crystal	system	method	remark	NQCC C_Q for ¹⁷O [MHz]
low-density a-InGaZnO4 (ρ = 4.75 g/cm³)	O atom (bonded to 2 Ga and 1 Zn at 1.83 to 1.99 Å) (the lower in coupling of 2 such), no defects, quench #1	r²SCAN with semicore states	such values missed their lab check; a learned potential made the glass	4.77